When a PtCuAl2(100) slab (P21, no. 4) (14.2 Å film) is calculated with MACE-MPA-0 (machine-learned potential), the surface formation energy is 1.53 J m-2.
We ran GGA-PBEsol on a LaYSc2O6(010) slab (Cm, no. 8) (6.8 Å film) (remark: doubtful: it includes the strain energy of another functional's geometry) and found that its surface formation energy is 1.22 J m-2.
We ran GGA-PBEsol on a NbVO5(010) slab (Cm, no. 8) (5.5 Å film) and found that its surface formation energy is 0.54 J m-2.
We ran AM05 on the (0001) surface of β-Si3N4 (P63/m) (7.3 Å film) (remark: doubtful: it includes the strain energy of another functional's geometry) and found that its surface formation energy is 2.93 J m-2. When Si3N4 (phase not stated) is measured, the mean surface energy is 1.8 J/m² (clean powder surface).
When a (100)-oriented surface of rutile (TiO2) (6.9 Å film) is calculated with GGA-PBEsol, the surface formation energy is 0.93 J m-2. Experimentally, TiO2 (rutile, P42/mnm) has a mean surface energy of 2.2 J/m² (surface enthalpy).
When a tetragonal ZrO2(100) slab (9.1 Å film) is calculated with r2SCAN+rVV10 (remark: doubtful: it includes the strain energy of another functional's geometry), the surface formation energy is 1.85 J m-2. In the lab, ZrO2 (tetragonal, P42/nmc) shows a mean surface energy of 0.9 J/m² (powder, nanostructure, surface enthalpy, nanocrystalline, area from XRD crystallite size, oxide melt solution calorimetry).
When a TaRuCoAl(110) slab (P4mm, no. 99) (6.6 Å film) is calculated with revPBE (remark: doubtful: it includes the strain energy of another functional's geometry), the surface formation energy is 1.84 J m-2.
When the (001) surface of ScInN2 (I41/amd) (4.5 Å film) is calculated with GGA-PBEsol, the surface formation energy is 1.08 J m-2.
We ran PBEsol+D3(BJ) on a δ-AuSn(10-10) slab (P63/mmc, no. 194) (15.0 Å film) (remark: doubtful: it includes the strain energy of another functional's geometry) and found that its surface formation energy is 1.15 J m-2.
When a face-centered cubic Pt(001) slab (3.9 Å film) is calculated with GGA-PBEsol, the surface formation energy is 2.24 J m-2. When Pt (Fm-3m) is measured, the mean surface energy is 2.28 J/m² (at the melting point).
When a fcc Au(111) slab (21.2 Å film) is calculated with PBEsol+D3(BJ) (remark: doubtful: it includes the strain energy of another functional's geometry), the surface formation energy is 1.76 J m-2. Experimentally, Au (fcc, Fm-3m) has a mean surface energy of 1.4 J/m² (solid surface tension).
When the (100) surface of TaMoN (P4/nmm) (4.6 Å film) is calculated with GGA-PBE, the surface formation energy is 3.05 J m-2.
We ran SCAN on a zinc-blende HgSe(110) slab (F-43m, no. 216) (17.4 Å film) (remark: doubtful: it includes the strain energy of another functional's geometry) and found that its surface formation energy is 0.17 J m-2.
When a NiAs-type IrSn(10-10) slab (P63/mmc, no. 194) (6.9 Å film) is calculated with GGA-PBEsol, the surface formation energy is 1.34 J m-2.
When a SrCu2Sb2(100) slab (P4/nmm, no. 129) (9.1 Å film) is calculated with r²SCAN, the surface formation energy is 0.65 J m-2.
When a CoCu(11-20) slab (P-6m2, no. 187) (7.5 Å film) is calculated with PET-OMat-S (machine-learned potential), the surface formation energy is 1.96 J m-2.
When a CdIn2(001) slab (C2/m, no. 12) (7.6 Å film) is calculated with GGA-PBE (remark: doubtful: it includes the strain energy of another functional's geometry), the surface formation energy is 0.24 J m-2.
When the (101) surface of TiMo5 (P4/mmm) (9.0 Å film) is calculated with LDA (remark: doubtful: it includes the strain energy of another functional's geometry), the surface formation energy is 3.58 J m-2.
When the (100) surface of In3Ga2PAs4 (Imm2) (6.3 Å film) is calculated with PET-OMAD-S (machine-learned potential), the surface formation energy is 0.61 J m-2.
When the (100) surface of HfZrSiGe (Pmn21) (7.6 Å film) is calculated with GGA-PBEsol, the surface formation energy is 1.90 J m-2.
When a PtNiTe2(10-10) slab (P-3m1, no. 164) (14.5 Å film) is calculated with optB88-vdW (remark: doubtful: it includes the strain energy of another functional's geometry), the surface formation energy is 0.68 J m-2.
We ran SevenNet-l3i5 (machine-learned potential) on a ZrTiSi2(010) slab (Pmn21, no. 31) (20.1 Å film) and found that its surface formation energy is 2.22 J m-2.
We ran PET-OMat-S (machine-learned potential) on the (100) surface of tetragonal WO3 (P4/ncc) (13.4 Å film) (remark: doubtful) and found that its surface formation energy is 0.94 J m-2.
We ran PET-OMat-S (machine-learned potential) on a TiAg3(111) slab (Pm-3m, no. 221) (7.1 Å film) and found that its surface formation energy is 0.86 J m-2.
When a CdHgAsI(11-20) slab (R3m, no. 160) (6.7 Å film) is calculated with LDA, the surface formation energy is 0.23 J m-2.
When the (100) surface of CuSnO2 (I4mm) (7.7 Å film) is calculated with SevenNet-0 (machine-learned potential), the surface formation energy is 0.50 J m-2.
When a MgCd4Se5(100) slab (I-4m2, no. 119) (6.4 Å film) is calculated with GGA-PBEsol, the surface formation energy is 0.40 J m-2.
We ran MEAM (force field) on a L12 Pd3Fe(111) slab (6.7 Å film) and found that its surface formation energy is 1.78 J m-2.
We ran PBE+D3 on the (110) surface of thortveitite-type Cd2As2O7 (C2/m) (5.6 Å film) and found that its surface formation energy is 0.69 J m-2.
We ran GGA-PBEsol on the (100) surface of PdNiGe2 (Pmn21) (7.1 Å film) (remark: doubtful: it includes the strain energy of another functional's geometry) and found that its surface formation energy is 1.44 J m-2.
When a Ti2CSn MAX phase(11-20) slab (4.8 Å film) is calculated with GGA-PBE, the surface formation energy is 1.96 J m-2.
We ran r²SCAN on an AlInO3(10-10) slab (P63/mmc, no. 194) (5.7 Å film) and found that its surface formation energy is 1.02 J m-2.